Computed values

PET-OMAD-S (machine-learned potential) run on WMo3N4 (P-6m2) finished: frequency of the lowest Γ-point optical mode (negative values denote imaginary frequencies) = 113.5 1/cm
HSE06@PBE run on ordered Mg0.25Cd0.25Zn0.5O (Pm, No. 6), (100) in-plane biaxial strain of +3% finished: theoretical VBM–CBM gap = 2.34 eV
GFN1-xTB (tight binding) run on Co4NiSi10 (C2/m), -1.6% uniaxial strain along [001] finished: energy relative to the unstrained structure = 1.008 meV/atom, stress along the uniaxial loading direction (positive for tension) = -1.495 GPa
MACE-MPA-0 (machine-learned potential) run on ordered AgIn0.5Al0.5Se2 (C2, No. 5) finished: V/N = 27.2 Å^3/atom
DFT (PBEsol) run on Ag4OS (P-43m, No. 215) finished: V/N = 20.9 Å^3/atom
PET-OMAD-S+D3(BJ) (machine-learned potential) run on cubic CdS (F-43m, No. 216) finished: incompressibility = 65 GPa; vs experimental value: CdS (P63mc): bulk modulus 61.5 GPa
DFT-LDA run on CuZrN2 (R-3m, No. 166) finished: net magnetic moment μ = 0.00 μB per atom
HSE06 hybrid DFT run on 2H-AlP, uniaxially strained by +2% along [11-20] finished: theoretical direct gap Eg,dir = 3.026 eV; vs experimental value: unstrained AlP (zincblende, F-43m): smallest direct gap 3.62 eV (300 K, excitonic gap, photoluminescence)